Simulation summary

Hg at the Zr position in monoclinic ZrO<sub>2</sub> (net spin 1 μB at charge +1 and 0 μB at charge 0, in a metastable form at charge +1) was studied in DD-r2SCAN (remark: such values missed their lab check), where its relaxation energy in charge state +1, from the equilibrium geometry of charge state 0 equals 0.89 eV, its Huang-Rhys parameter for charge state +1, from the relaxed geometry of charge state 0 equals 24, its effective phonon frequency ħΩ for charge state +1 in the +1/0 configuration coordinate diagram equals 30 meV, its relaxation energy in charge state 0, from the equilibrium geometry of charge state +1 equals 1.02 eV, its Huang-Rhys parameter for charge state 0, from the relaxed geometry of charge state +1 equals 28 and its effective phonon frequency ħΩ for charge state 0 in the +1/0 configuration coordinate diagram equals 30 meV.